Calculated properties

A surface Zn atom (bonded to 3 O, and to O of the adsorbate; 1.1 Å below the adsorbate-free surface's top heavy atom) beside the adsorbed product of the step O-ZnEt* + H2O → O-Zn(OH)* + C2H6 (earlier: ZnEt2 binds at O-H and loses Et as C2H6) on amorphous InGaZnO4 with a surface OH density of 6.9 nm⁻² (0.86 nm⁻² coverage) was studied in PBEsol ΔSCF on r2SCAN+rVV10 geometries (remark: its lab check passed, but had no case like this; one small patch, and a learned potential made the glass; the surface is metastable, as it has a lower form; its calibration, in a metal, may not carry over; the product may have lower forms), where its binding energy Eb of the zinc 2p3/2 level with respect to the vacuum level of the surface without adsorbates (calibrated to one measured line) equals 1026.11 eV. A surface Zn atom (bonded to 3 O, and to Cl of the adsorbate; level with the adsorbate-free surface's top heavy atom; one of 4 alike) beside the adsorbed product of the step HfCl4 → HfCl3* + Cl* on bare wurtzite ZnO(10-10) (coverage 0.75 per nm²) was studied in PBEsol ΔSCF on r2SCAN+rVV10 geometries (remark: its lab check passed, but had no case like this; its calibration, in a metal, may not carry over; the product may have lower forms), where its binding energy Eb of the zinc 2p3/2 level with respect to the vacuum level of the surface without adsorbates (calibrated to one measured line) equals 1026.43 eV.